Computed values

Compound  Symmetry  Case  Theory  Remark  Result
B3-type Al0.75Sc0.25N:Zr with cation-site occupancies of 18.8% Zr and 6.25% compensating vacancies  -  stress-free, one quasi-random Al24Sc12Zr9N48 cell  r²SCAN  not checked against measurements  unit-cell dimension a 4.619 Å
O vacancy with added S near the amorphous SiO2/amorphous InGaZnO4 interface (model 2)  -  5.7 Å into the amorphous SiO2 from interface 1  TASK  one site in one model; shallow levels aren't counted  Fermi-level-independent charge state in the band gap of amorphous InGaZnO4 0.00 e
amorphous InGaZnO4 generated with a cooling rate of 270 K/ps  -  Zn atom (bonded to 4 O; 2.70 Å from the defect) at an O vacancy holding two H (charge +2; as one H on metal and a hydroxyl; the missing O was bonded to 2 In and 1 Ga; nearest metals Ga at 1.8 Å, In at 2.4 Å, Zn at 2.9 Å, In at 3.0 Å and In at 3.7 Å)  r²SCAN  such values missed their lab check; a learned potential made the glass  QCC C_Q for Zn-67 24.6 MHz; EFG asymmetry parameter η 0.73
bare Pt(111)  -  reaction [C2H4O]H* + MoO2Cl2 → [C2H4O]MoO2Cl* + HCl at a full inhibitor layer of ethanol (bound by EtOH → C2H5O* + ½ H2; 4.2 per nm²), 1.67 nm² cell  r2SCAN+rVV10  an unconfirmed saddle; the reference layer relaxed to a lower form  Bader partial charge on the reacting O atom in the transition-state structure -1.11 e; Bader partial charge on the reacting H atom in the transition-state structure 0.48 e; Bader partial charge on the reacting Mo atom in the transition-state structure 2.58 e; Bader partial charge on the reacting Cl atom in the transition-state structure -0.53 e
polar orthorhombic (Pca21) Hf0.5Zr0.5O2 with Ti on 6.25% of the cation sites  -  (001) film at -1% biaxial strain, one quasi-random Hf15Zr15Ti2O64 cell, single domain, axis 1 the long one and 3 along the polarization as counted from fluorite  LDA  not checked against measurements  piezoelectric constant e33 -1.34 C m⁻²; piezoelectric constant e31 -1.14 C m⁻²; piezoelectric constant e32 -1.65 C m⁻²; piezoelectric constant e15 -0.15 C m⁻²; piezoelectric constant e24 0.88 C m⁻²
amorphous In-Ga-Zn oxide (In:Ga:Zn = 5:1:3)  -  O atom (neighbours In at 2.12 Å (which has 6 O), In at 2.12 Å (4 O), In at 2.14 Å (4 O), In at 2.23 Å (6 O); 2.61 Å from the defect) at an O vacancy (charge +1; the missing O was bonded to 4 In; nearest metals In at 2.0 Å, In at 2.3 Å, In at 2.4 Å, In at 2.6 Å and In at 3.7 Å)  r²SCAN  a learned potential made the glass; it may ionize in a larger cell; this form is never the stable one in HSE06  s-channel spin population in the atom's projector augmented-wave sphere 0.008 electrons; p-orbital spin population in the atom's PAW sphere 0.060 electrons
ceria (CeO2)  -  Si interstitial  r²SCAN  -  silicon Bader net charge at a total defect charge of +4 3.29 e
surface reaction CHCH2CH2C_ads → CCH2CH2C_ads + H_ads on single-crystal Ir(211)  -  -  harmonic transition-state theory on rev-vdW-DF2  this method missed its lab check on barriers  base-10 logarithm of the forward reaction rate constant in s⁻¹ at 200 °C 10.7; base-10 logarithm of the forward reaction rate constant in s⁻¹ at 300 °C 11.1; base-10 logarithm of the forward reaction rate constant in s⁻¹ at 400 °C 11.4; base-10 logarithm of the per-site reverse rate constant in s⁻¹ at 300 °C and unit coverages 5.8
CH2C* → CH2* + C* on Si-terminated tetragonal MoSi2(112)  -  -  RPBE//rev-vdW-DF2  not checked against measurements; the surface itself rearranges  reaction energy E_rxn, non-interacting separate adsorbates 0.80 eV
gas-phase dissociative ionization e⁻ + BuPO3H2 → CH3CH2CH2CH2P(O)OH⁺ + OH + 2 e⁻  -  parent molecule: butylphosphonic acid  ωB97M-V//ωB97X-D3(BJ)  not checked against measurements  Eth (thermochemical, 0 K) 12.14 eV
isolated H⁰–Pb⁰ atom pair  -  lowest electronic state found, spin-unrestricted  scalar-relativistic r2SCAN  -  ⟨S^2⟩ at 0.07 Å separation 3.75; ⟨S^2⟩ at 0.1 Å separation 3.75; ⟨S^2⟩ at 0.125 Å separation 3.75; ⟨S^2⟩ at 0.15 Å separation 3.75; ⟨S^2⟩ at 0.2 Å separation 3.75; ⟨S^2⟩ at 0.25 Å separation 3.75
Pt(MeCp)Me3 adsorbed on bare RuAl(110)  -  coverage 1.00 per nm², intact  r2SCAN+rVV10  partly dissociated, with a bond stretched by over 18%; at best metastable, as a reacted form is lower in r2SCAN+rVV10  Q_Bader(adsorbate), net -1.58 e; adsorbate-induced work-function shift, Δφ -0.91 eV
clean (110) surface of tungsten  -  reaction HfCp(OMe)3 → Hf(C5H5)(OMe)2* + OMe* (HfCp(OMe)3 = (cyclopentadienyl)trimethoxohafnium) at a full inhibitor layer of butanethiol (bound by BuSH → C4H9* + S* + ½ H2; 2.7 per nm²), 1.48 nm² cell  rev-vdW-DF2//r2SCAN+rVV10  not checked against measurements; the inhibitors move aside, over an unknown barrier  reaction energy before product desorption, relative to the separated reactants 0.50 eV
Cu  Fm-3m  solute Pb on the (100) surface, unreconstructed, with the step along [011], on the vicinal (9 -1 1) surface with terraces 11.4 Å wide, one Pb per 7.6 Å of step, with Pb as an adatom on the terrace  PBEsol  -  vertical distance above the unrelaxed terrace plane 1.97 Å; shortest lead-copper distance 2.69 Å
O-site F in amorphous Ga-Zn mixed oxide ([Ga]:[Zn] = 5:1)  -  at an O site originally bonded to Ga at 1.87 Å, Ga at 1.93 Å, Ga at 1.95 Å  HSE06  a learned potential made the glass; not checked against measurements; one site in one model; includes a lasting rearrangement of the glass  transition level (−/+) below Ec -0.10 eV
amorphous In-Ga-Zn oxide (In:Ga:Zn = 10:1:1)  -  H atom (of a hydroxyl; nearest O at 0.984 and 1.75 Å; its O has In at 2.07 Å (which has 6 O), In at 2.26 Å (6 O)) at interstitial H (charge +1; as a hydroxyl; nearest metals Ga at 2.4 Å, In at 2.6 Å, In at 2.9 Å, In at 3.1 Å and In at 3.3 Å)  r²SCAN  such values missed their lab check, which had only other elements; a learned potential made the glass; includes a lasting rearrangement of the glass  ²H quadrupole coupling constant C_Q 0.233 MHz; EFG asymmetry parameter η 0.09
gaseous In(dmae)3  -  dmae: 2-dimethylaminoethoxo  PBE0-D3(BJ)  -  dipole moment 3.23 D; ε_HOMO -6.14 eV; theoretical frontier orbital energy gap 5.85 eV; ZPE 1141.5 kJ/mol; S°_298 663 J/(mol K); harmonic vibrational frequency of the most intense IR band 2990 cm-1
aqueous-phase ligand substitution [Mn(H2O)6]²⁺ + C6H4O2²⁻ → [Mn(C6H4O2)(H2O)4] + 2 H2O  -  ligand, in any protonation state: catecholate  ωB97M-V/C-PCM//B3LYP-D4 with no outer waters  the same calculation in ωB97M-V/SMD missed its lab check  log stability constant (log₁₀ K) at 25 °C 31.7
gas-phase reaction Nb(iBu)Cl4 → NbCl4 + iBu  -  -  a collision-limit estimate on PBE0-D3(BJ)  not checked against measurements  upper bound on log10(k∞/s⁻¹) at 200 °C 3.8; upper bound on log10(k∞/s⁻¹) at 300 °C 6.7; upper bound on log10(k∞/s⁻¹) at 400 °C 8.7
SiF2CH3 adsorbed on the Si-terminated Mo5Si3(110) surface  -  -  optB88-vdW//rev-vdW-DF2  the same calculation in rev-vdW-DF2 missed its lab check  formation energy (gas-phase reference states: CH4, SiH4, HF, H2) -3.32 eV
gaseous SnH2F2  -  name: difluorodihydridotin  ωB97M-V//ωB97X-D3(BJ)  -  energy change of the cation on relaxation from the neutral geometry -0.68 eV
freestanding (110)-oriented rutile TiO2 (P42/mnm) film 4 cation layers thick  -  2×1 cell, with 2 H2O taken up on each face per 38 Å² cell  r2SCAN+rVV10  this method missed its lab check  specific surface energy (mean of both faces, relative to the crystal and free H2O at 0 K) -0.1 J m⁻²; E_ads per H2O on the clean slab (negative if exothermic) -1.143 eV
layered hexagonal AlN co-doped with 4.17 cat% Mg and 4.17 cat% Sn, held flat  -  stress-free, one quasi-random Al44Mg2Sn2N48 cell  PBEsol  not checked against measurements  unit-cell dimension a 3.326 Å; c-axis lattice parameter 4.194 Å
gas-phase dissociation dmap → (CH3)2NCH2CHO + CH3  -  parent molecule: 1-dimethylamino-2-propoxyl radical  B2GP-PLYP-D3(BJ)//ωB97X-D3(BJ)  not checked against measurements  bond dissociation energy D_0 0.26 eV
gas-phase dissociative ionization e⁻ + SnMe3I → SnMe3 + I⁺ + 2 e⁻  -  -  r2SCAN-D4//ωB97X-D3(BJ)  not checked against measurements  Eth (thermochemical, 0 K) 13.39 eV
orthorhombic dicobalt phosphide  -  -  rev-vdW-DF2  a lower electronic state may exist  maximum phonon frequency without non-analytical term correction (NAC) 452 cm-1; ZPE 0.047 eV per atom; phonon entropy at 298 K per mole of formula units 73.5 J/(mol K)
the reaction Ru(EtCp)2* + H* → Ru(EtCp)* + EtCpH* on Ru(0001) precovered with 10.1 H per nm²  -  1.59 nm² cell, EtCpH: 1-ethylcyclopentadiene  rev-vdW-DF2  this method missed its lab check on clean surfaces' barriers; the search may have missed a lower arrangement of the layer; the path may rise further; only an estimate, as no saddle converged  energy barrier measured from the isolated adsorbed reactants 1.09 eV
gas-phase dissociative electron attachment e⁻ + GeMeI3 → GeMeI2⁻ + I  -  -  r2SCAN-D4//ωB97X-D3(BJ)  not checked against measurements  Eth (thermochemical, 0 K) -0.43 eV
clean (0001) surface of cobalt  -  tetrakis(dimethylamido)hafnium adsorbed on a full inhibitor layer of 3-hexyne (bound by hexyne → C6H9* + ½ H2; 3.4 per nm²), 1.47 nm² cell, gas at 10 Pa  transition-state theory on rev-vdW-DF2//r2SCAN+rVV10  not checked against measurements; with estimated vibrations  lg θeq for molecular adsorption at 250 °C, with no reactions considered -9.8
silicon-I  -  substitutional Mn  HSE06  this method missed its lab check on levels  PL FWHM (300 K, hole capture, initial charge -1) 0.21 eV
amorphous Ti54B36N10 (a-Ti54B36N10)  -  melt-quenched, atoms at rest  PBEsol + Kubo-Greenwood  the same calculation in r2SCAN missed its lab check on glasses; some light atoms bonded to each other; a learned potential made the glass  residual electrical resistivity ρ_res 208 μΩ-cm
TiSi2 (titanium disilicide)  #70  migration of the Pt interstitial, axes a < b < c  RPBE on r2SCAN geometries  not checked against measurements  barrier to long-range 3D migration 1.17 eV; formation energy of the highest transition state for Pt migration, referenced to bulk Pt 2.60 eV